Computed values

ordered In0.5Ga0.5P0.75As0.25 in R3m, #160; PET-OMat-S (machine-learned potential); heat of formation -0.27 eV per atom
ordered MoVS3.5Te0.5 in P3m1, #156, -1% biaxial strain in the (0001) plane; PBE+D3(BJ); magnetic moment per atom 0.12 μB/atom
rutile MgF2 in P42/mnm; DFT (PBEsol); ρ 3.166 g/cm^3; average distance from each atom to its closest neighbor 1.984 Å; a 4.625 Å; unit cell dimension c 3.055 Å; shortest Mg–X distance (X any atom) 1.984 Å; vs observed: density = 3.15 g/cm³ (sellaite, specific gravity), a = 4.621, c = 3.05 Å (sellaite, rutile type, 291 K, X-ray diffraction)
Pt3 Ru5 in P-6m2, #187, +1% biaxial strain in the (0001) plane; DFT (PBEsol); density of states N(E) averaged over approximately EF ± 0.2 eV 1.129 states/eV per atom; energy difference ΔE with respect to the unstrained lattice 5.047 meV per atom; ⟨σ∥⟩ (tension positive) 5.553 GPa
HfVTi2O8 in Cmmm, +1.6% uniaxial strain along [100]; vdW-DF-C09; magnetic moment per atom 0.08 μB/atom
B2 Co1 Ni1 in Amm2, #38, -1.5% biaxial strain in the (001) plane; DFT (PBEsol) (remark: doubtful); strain perpendicular to the (001) plane 1.274 %
C1 Li1 in P-6m2, #187; PBEsol+D3(BJ); density of states N(E) averaged over approximately EF ± 0.2 eV 0.334 states/eV per atom
As1 O4 Ta1 in Pnna, #52; r2SCAN meta-GGA (remark: doubtful); CBM effective mass 0.86 m0